| formula | space group | functional | result |
|---|---|---|---|
| Cd2Zn3Se3Te2 | R3m | PBEsol | atomic volume 26.8 Å^3/atom |
| MnNbAl | P63/mmc | HSEsol | atomic volume 15.8 Å^3/atom |
| In5As2Sb3 | Imm2 | r2SCAN | longest In–X distance (X = first-shell neighbor) 2.839 Å |
| Hf2CSn MAX phase | - | HSE12s | computed bandgap energy 0.00 eV |